Calculated properties

HSE06 predicts that BaCuAsF (P4/nmm) has an average DOS within approximately ±0.2 eV of the Fermi level of 0.296 states/eV per atom.
PBEsol predicts that Ta4IrAg3 (Pmmm) has an average DOS within approximately ±0.2 eV of the Fermi level of 0.728 states/eV per atom, a G_Hill of 75.05 GPa, a VRH Young's modulus of 200.6 GPa, a νH of 0.337, a polycrystalline P-wave velocity of 4.419 km/s and a transverse elastic wave velocity in the polycrystal of 2.192 km/s.
MS-PBEl predicts that HfTaS2Te2 (P3m1) has an average DOS within approximately ±0.2 eV of the Fermi level of 0.544 states/eV per atom.
PBEsol gives NiRu7 (Fm-3m) an average DOS within approximately ±0.2 eV of the Fermi level of 0.894 states/eV per atom.
optB88-vdW gives ThSi2-type YSi2 (I41/amd) an average DOS within approximately ±0.2 eV of the Fermi level of 0.364 states/eV per atom.
PBEsol predicts that PuZn2 (Fd-3m) has an average DOS within approximately ±0.2 eV of the Fermi level of 1.728 states/eV per atom, a spin polarization near EF of 70.03 % and a maximum local spin moment of 4.984 Bohr magnetons.
r2SCAN+rVV10 gives Ti6NO (R-3) an average DOS within approximately ±0.2 eV of the Fermi level of 0.527 states/eV per atom.
SCAN+rVV10 gives Hf2Ti2Al3 (P6/mmm) (+3% uniaxial strain along [1-100]) an average DOS within approximately ±0.2 eV of the Fermi level of 0.474 states/eV per atom, an E(ε) − E(0) of 10.02 meV/atom and a stress along the uniaxial loading direction (positive for tension) of 6.033 GPa.
rMS-RPBEl gives HfZr3Mo2Si4 (Amm2) ((001) in-plane biaxial strain of +2%, no out-of-plane cell relaxation) an average DOS within approximately ±0.2 eV of the Fermi level of 0.370 states/eV per atom.
optPBE-vdW predicts that MgPt4Ga3 (R-3m) (at 8 GPa) has an average DOS within approximately ±0.2 eV of the Fermi level of 0.288 states/eV per atom.
MVS predicts that TiV3In2B2 (P3m1) has an average DOS within approximately ±0.2 eV of the Fermi level of 0.429 states/eV per atom.
PBEsol predicts that Sc2ZrTiCo4 (P4/mmm) (biaxially strained by +2.4% in the (100) plane) has an average DOS within approximately ±0.2 eV of the Fermi level of 0.654 states/eV per atom, a spin polarization near EF of 22.33 %, a maximum local spin moment of 0.734 Bohr magnetons, an E(ε) − E(0) of 11.33 meV/atom and a mean biaxial stress (tension positive) of 5.139 GPa.
rVV10+SOC gives NaUO4 (R-3m) an average DOS within approximately ±0.2 eV of the Fermi level of 0.295 states/eV per atom.
vdW-DF-cx predicts that ZrSn2 (P6422) has an average DOS within approximately ±0.2 eV of the Fermi level of 0.438 states/eV per atom.
WC predicts that ZrRhPdAg (Pmmm) has an average DOS within approximately ±0.2 eV of the Fermi level of 0.209 states/eV per atom and a Fermi-surface average of vF of 3.984 10⁵ m/s.
LDA gives Co2Pt2Ni3 (C2/m) an average DOS within approximately ±0.2 eV of the Fermi level of 1.168 states/eV per atom, a spin polarization near EF of -58.16 % and a maximum local spin moment of 1.698 Bohr magnetons.
SG4 predicts that LuNiIn2 (Cmcm) ((001) in-plane biaxial strain of +2.4%, no out-of-plane cell relaxation) has an average DOS within approximately ±0.2 eV of the Fermi level of 0.425 states/eV per atom.
r²SCAN predicts that Hf5ZrC2P2 (Amm2) (biaxially strained by +3% in the (100) plane) has an average DOS within approximately ±0.2 eV of the Fermi level of 0.374 states/eV per atom, an E(ε) − E(0) of 28.16 meV/atom and a mean biaxial stress (tension positive) of 8.941 GPa.
TM predicts that B1 InAs has an average DOS within approximately ±0.2 eV of the Fermi level of 0.550 states/eV per atom and a Fermi-surface average of vF of 8.041 10⁵ m/s.
LDA predicts that CuMo8 (I4/mmm) (+0.5% uniaxial deformation along [110]) has an average DOS within approximately ±0.2 eV of the Fermi level of 0.797 states/eV per atom.
HSEsol predicts that RhNiCu3Al5 (P4mm) (-2% biaxial strain in the (100) plane) has an average DOS within approximately ±0.2 eV of the Fermi level of 0.178 states/eV per atom, an E(ε) − E(0) of 3.384 meV/atom and a mean biaxial stress (tension positive) of -2.554 GPa.
HSE06 gives TiCo2P2 (I4/mmm) an average DOS within approximately ±0.2 eV of the Fermi level of 0.249 states/eV per atom, a spin polarization near EF of -8.94 % and a maximum local spin moment of 0.733 Bohr magnetons.
vdW-DF gives Zn8Si (I4/mmm) (on the lattice of Cu8Si) (remark: doubtful: the k-mesh, or the interpolation on it, may be too coarse) an average DOS within approximately ±0.2 eV of the Fermi level of 0.236 states/eV per atom.
PBEsol gives Tl2RhF6 (Fm-3m) (-2% uniaxial deformation along [110]) an average DOS within approximately ±0.2 eV of the Fermi level of 0.764 states/eV per atom, a spin polarization near EF of -88.83 %, a maximum local spin moment of 0.523 Bohr magnetons, an E(ε) − E(0) of 0.353 meV/atom and a stress along the uniaxial loading direction (positive for tension) of -0.379 GPa.